monoclinic As2Se3, Y_As defect, occupying 4e with 3 Se neighbours at an average 2.42 Å by DD-RSH-CAM (remark: this charge state isn't settled) -> nearest-neighbour Y–Se distance, charge state +2 2.78 angstrom, Y off-site displacement, q = +2 1.24 angstrom, nearest-neighbour Y–Se distance, charge state 0 2.78 angstrom, Y off-site displacement, q = 0 0.72 angstrom, nearest-neighbour Y–Se distance, charge state -2 2.80 angstrom, Y off-site displacement, q = -2 0.73 angstrom